DFT results

r2SCAN with a full core hole gives an O atom (neighbours Ga at 1.87 Å (which has 4 O), Ga at 1.92 Å (4 O), In at 2.11 Å (5 O); 2.56 Å from the defect) at an O vacancy (charge +2; the missing O was bonded to 2 In and 2 Ga; nearest metals Ga at 2.2 Å, In at 2.3 Å, Ga at 2.3 Å, In at 2.7 Å and Zn at 3.0 Å) in amorphous InGaZnO4 (remark: such values missed their lab check; a learned potential made the glass; includes a lasting rearrangement of the glass) a shift of the onset of the O K-edge absorption (relative to the same atom without the defect) of -0.26 eV and a shift of the centroid of the O K-edge absorption (relative to the same atom without the defect) of -0.05 eV.